Calculated properties

With r²SCAN, we obtain for a dilute Tl impurity in orthorhombic CoIr2 (Immm) a heat of solution of Tl on Ir's site of 1.89 eV, a heat of solution of Tl on Ir's site at saturation of 1.89 eV and a change of volume by one atom of Tl on Ir's site of 7.6 Å³.